Simulation summary

According to DFT (r2SCAN), triclinic VW₆O₁₂ in P1, #1 has a shear modulus G of 65 GPa and a Young's modulus of 162 GPa.
At the DFT (PBEsol) level, tetragonal LiAu₄ in I4/m, #87 shows a shear modulus G of 35 GPa and a Young's modulus of 96 GPa.
According to r2SCAN+U, VO in C2/m has a shear modulus G of 109 GPa and a Young's modulus of 273 GPa.
At the DFT (r2SCAN) level, Na2Sn2S3 in I213 shows a shear modulus G of 9 GPa and a Young's modulus of 23 GPa.
According to r2SCAN+rVV10, Zn6GaAlSb4Te5 in P21 has a shear modulus G of 25 GPa and a Young's modulus of 65 GPa.
According to DFT (r2SCAN), monoclinic ordered Ga₁.₅Al₀.₅O₃ in Cm, #8 has a shear modulus G of 87 GPa and a Young's modulus of 226 GPa.
At the DFT (r2SCAN) level, monoclinic Ba₃Sr₂Co₂N₄ in P2₁/c, #14 shows a shear modulus G of 21 GPa and a Young's modulus of 55 GPa.
At the DFT (r2SCAN) level, tetragonal Re₄Al₃ in I4/mmm, #139 shows a shear modulus G of 92 GPa and a Young's modulus of 244 GPa.
At the r2SCAN+rVV10 level, tetragonal BeSiP₂ in I-42d, #122 shows a shear modulus G of 76 GPa and a Young's modulus of 183 GPa.
According to DFT (r2SCAN), hexagonal TbNi₂Al₃ in P6/mmm, #191 has a shear modulus G of 78 GPa and a Young's modulus of 193 GPa.
At the r2SCAN+rVV10 level, monoclinic MgBe₂S₃ in Cc, #9 shows a shear modulus G of 43 GPa and a Young's modulus of 109 GPa.
At the DFT (r2SCAN) level, BAs in P42/mnm shows a shear modulus G of 107 GPa and a Young's modulus of 252 GPa. Measurements on BAs (cubic, F-43m) find a shear modulus of 128 GPa and a Young's modulus of 388 GPa (single crystal).
At the DFT (r2SCAN) level, monoclinic LiMo₃N₄ in Pc, #7 shows a shear modulus G of 180 GPa and a Young's modulus of 442 GPa.
According to DFT (r2SCAN), Zn5Sn3VN9 in P21 has a shear modulus G of 69 GPa and a Young's modulus of 180 GPa.
At the DFT (r2SCAN) level, rhombohedral MgW₆O₁₂ in R-3, #148 shows a shear modulus G of 86 GPa and a Young's modulus of 211 GPa.
At the DFT (r2SCAN) level, tetragonal Tc₃Ni in I4/mmm, #139 shows a shear modulus G of 127 GPa and a Young's modulus of 334 GPa.
At the DFT (r2SCAN) level, rhombohedral Ru₃OsSi₄ in R-3m, #166 shows a shear modulus G of 120 GPa and a Young's modulus of 317 GPa.
According to DFT (r2SCAN), tetragonal ScFeRh₂ in P4/mmm, #123 has a shear modulus G of 66 GPa and a Young's modulus of 176 GPa.
According to DFT (r2SCAN), Sc2In2Te3Se in R3m has a shear modulus G of 23 GPa and a Young's modulus of 57 GPa.
According to DFT (r2SCAN), triclinic Ga₂Al₃SeI₉ in P1, #1 has a shear modulus G of 3 GPa and a Young's modulus of 7 GPa.
At the DFT (r2SCAN) level, tetragonal Ag₂BiZn₂AlTe₂O₁₂ in I4₁/acd, #142 shows a shear modulus G of 49 GPa and a Young's modulus of 130 GPa.
According to DFT (r2SCAN), CdIr2O4 in Fd-3m has a shear modulus G of 39 GPa and a Young's modulus of 110 GPa.
According to DFT (r2SCAN), monoclinic NaSrAlTiO₅ in C2, #5 has a shear modulus G of 57 GPa and a Young's modulus of 147 GPa.
According to r2SCAN+rVV10, rhombohedral Ge₃Se₂I₂ in R-3m, #166 has a shear modulus G of 19 GPa and a Young's modulus of 48 GPa.
According to DFT (r2SCAN), orthorhombic lead metagermanate (PbGeO₃) in Cmc2₁, #36 has a shear modulus G of 21 GPa and a Young's modulus of 52 GPa.
At the DFT (r2SCAN) level, HgIn2Se2 in P-6m2 shows a shear modulus G of 9 GPa and a Young's modulus of 23 GPa.
At the DFT (PBEsol) level, In4Se2S3 in P-3m1 shows a shear modulus G of 14 GPa and a Young's modulus of 37 GPa.
At the r2SCAN+rVV10 level, triclinic Cs₄Te₃SeS₂ in P1, #1 shows a shear modulus G of 9 GPa and a Young's modulus of 22 GPa.
At the DFT (r2SCAN) level, cubic Sc₃ZnC in Pm-3m, #221 shows a shear modulus G of 74 GPa and a Young's modulus of 178 GPa.
According to r2SCAN+rVV10, cubic CaPt₃S₄ in Pm-3n, #223 has a shear modulus G of 43 GPa and a Young's modulus of 116 GPa.
At the DFT (r2SCAN) level, tetragonal Be₃MnSe₄ in I-42m, #121 shows a shear modulus G of 38 GPa and a Young's modulus of 97 GPa.
At the r2SCAN+U level, Ti3O4 in C2/m shows a shear modulus G of 81 GPa and a Young's modulus of 207 GPa.